Within r2SCAN+rVV10, BiCl$_{3}$/Cu(111), clean surface (undissociated, 1.14 molecules/nm²) (remark: at best metastable, as a reacted form is lower in r2SCAN+rVV10) is found to have a shortest bond from adsorbate Cl to surface Cu of 2.42 Å and a largest change in Bi-Cl bond length on adsorption of 0.118 Å.